Computed values

crystal	case	theory	remark	+2/+1 trap level above the valence band edge of amorphous InGaZn$_{4}$O$_{7}$ [eV]	thermodynamic transition level (+2/+1), energy below the conduction band minimum of amorphous InGaZn$_{4}$O$_{7}$ [eV]	+2/+1 trap level above the valence band edge of amorphous HfO$_{2}$ [eV]	thermodynamic transition level (+2/+1), energy below the conduction band minimum of amorphous HfO$_{2}$ [eV]
interstitial-type Cu defect near the boundary of non-crystalline HfO$_{2}$ on non-crystalline InGaZn$_{4}$O$_{7}$	1.7 Å into the amorphous InGaZn4O7 from interface 2, bonded to 4 O at charge +3, bonded to 3 O + 2 Zn at charge +1	HSE06	one site in one model; one charge is only metastable; the glass itself may hold the carrier; includes a wider rearrangement of the stack; the defect moves or rebonds away from this site; its depth differs with its charge	2.55	-0.08	2.57	2.98